Computed values

r²SCAN+rVV10 gives a parallel bilayer of SnS2 on H-MoTe2 with its upper layer shifted 1/6 of the cell's long diagonal from AbA AbC stacking (sites lettered from the bottom, anions in capitals, strained to a common lattice, AbA BcA is at 1/3) (remark: not checked against measurements; rough, as the gap is nearly or fully closed) an energy relative to AbA BcA stacking of 55.28 meV per unit cell, an interlayer spacing between the facing atomic planes of 3.681 Å and an electrostatic potential step (vacuum above minus below) of -60.6 mV.